Calculated properties

| crystal | symmetry | system | method | remark | electron work function [eV] |
|---|---|---|---|---|---|
| La2 P1 Pd6 | - | (0001)-oriented film, about 11 Å thick (on the ordered crystal's own axes), with Cu for the outermost Pd | HSE06 | doubtful: this k-mesh is coarse for a metal | 3.6 |
| SrMgZn | P4/nmm | (001) surface, 8.0 Å film | PBEsol | - | 2.4 |
| Ga1 Pd1 Rh1 | I4mm | (110) face, 12.3 Å film | MVS | - | 4.9 |
| Ca2Mg4Zn | R-3m | (0001) surface, 7.4 Å film | HSE06 | doubtful | 3.6 |
| Co1 Ru2 | P3̄m1 | (0001) face, 12.6 Å film | MS-B86bl | doubtful | 5.1 |
| Ge2 Nb1 Si2 W1 | C2/m | (100) face, 12.2 Å film | optB88-vdW | - | 4.4 |
| Rh8 Sb2 Zr1 | Immm | (001) face, 12.1 Å film | r2SCAN | - | 4.8 |
| Al1 C4 Ti1 V2 | C2/m | (010) face, 4.4 Å film | HSEsol | doubtful: the cells may differ in a second way, such as a distortion that only some of them made, so their differences needn't come from the stated change | 4.7 |
| S2 Sc3 | R3̄c | (0001) face, 5.8 Å film | r2SCAN+D3(BJ) | - | 4.3 |
| Co9 Ta2 W1 | P3̄m1 | (0001) face, 18.6 Å film | r2SCAN | - | 5.1 |
| Al1 Zn4 | - | (101̄1)-oriented film, about 10 Å thick ({733} on the underlying cubic axes) | PBEsol | - | 4.2 |
| Au1 Ba1 Ge1 | P6̄m2 | (112̄0) face, 4.4 Å film | r2SCAN | - | 3.3 |
| Pd2 Sn1 Ti1 | - | (110)-oriented film, about 9 Å thick, with Fe for the outermost Pd | r2SCAN | doubtful | 4.3 |
| Hf1 Pt1 Si2 | Pmn2₁ | (010) face, 5.7 Å film | PBEsol | - | 4.6 |
| Ba2NiN2 | I4/mmm | (001) surface, 18.9 Å film | BEEF-vdW | - | 2.2 |
| VS | Pnma | (010) surface, 7.9 Å film | r2SCAN | - | 4.3 |